monoclinic CsLa(SO4)2 in P21/c, monoclinic, (10-1) surface, top layer half a plane of O, then half a plane of O, half a plane of O, S, half a plane of O, CsLaO, S, O, O, O, O, O, O, S, CsLaO and 2 O, from the bulk band edges by r2SCAN → electron affinity 2.4 eV
tetragonal AgMg2AlS4 in I-42m, tetragonal, (110) surface, top layer S, then 2 Mg, from the bulk band edges by r2SCAN → electron affinity 3.3 eV
perovskite KNiF3, (210) surface, top layer NiF2, then KF, from the bulk band edges by HSE06 → electron affinity 1.4 eV
tetragonal SrS2 in I4/mcm, tetragonal, (101) surface, top layer half a plane of Sr, then S, from the bulk band edges by HSE06 → electron affinity 1.6 eV